Simulation summary

Crystal	Symmetry	Case	Theory	Remark	Result
PbCdS2	Amm2	-	SCAN+rVV10	-	formation enthalpy -0.51 eV atom⁻¹
barium rhodium arsenide (BaRh2As2)	I4/mmm	in the BaRh2P2 lattice	hybrid DFT (HSE06)	without LO-TO splitting	highest-frequency Γ mode without LO–TO splitting 294 cm-1